Task: estimate the rev-vdW-DF2 result for monoclinic GaScN2 (C2/m).
Answer: calculated widest gap near the Fermi level 1.166 eV and calculated gap between filled and empty levels 1.166 eV

Q: What does PBEsol give for the Vac_Pd⁰ defect in monoclinic InAu4Pd (C2/m) (relative to the pure elements, supercell of 36 atoms)?
A: The defect formation energy is 0.94 eV.